First-principles data

| Formula | Method | Shortest Hf-N distance (adsorbate Hf, surface N) [Å] | Shortest bond from adsorbate Hf to surface Hf [Å] | Shortest Cl-Hf distance (adsorbate Cl, surface Hf) [Å] | Shortest N-Hf distance (adsorbate N, surface Hf) [Å] | Longest hafnium-carbon bond length in the adsorbate [Å] | Largest C-C bond length inside the adsorbate [Å] |
|---|---|---|---|---|---|---|---|
| HfCpNCl adsorbed on Hf/N-terminated HfN(100) | rev-vdW-DF2 | 2.21 | 3.00 | 2.63 | 1.98 | 2.62 | 1.44 |